HSE06+D3 gives Na2MgSi in P4/nmm an energy of formation of -0.10 eV per atom.
r2SCAN+rVV10 gives orthorhombic Na5InSe4 in Pbca (temperature: 300) a share of the heat-carrying phonons' scattering that is by four-phonon collisions at 300 K by the Boltzmann equation in r2SCAN of 9.2 % and a free path beyond which half of the heat is carried at 300 K by the Boltzmann equation in r2SCAN of 35.5 nm.